HfTi$_2$O$_6$ [P$\bar{3}$m1] / GGA-PBEsol / density ρ 7.133 g/cc / mean nearest-neighbour distance 2.043 Å / a-axis lattice constant 3.465 Å / cell length c 8.290 Å / ⟨d$_{NN}$⟩ (Ti site, 8-fold coordination) 2.082 Å
TiC [P6$_3$/mmc] / GGA-PBE / density ρ 4.098 g/cc / mean nearest-neighbour distance 2.087 Å / a-axis lattice constant 3.614 Å / cell length c 4.289 Å / shortest interatomic distance involving Ti 2.087 Å [experiment: a = 3.06 Å (hexagonal martensite, deformation-induced martensite); TiC (cubic, Fm-3m): density = 4.93 g/cm³ (293 K)]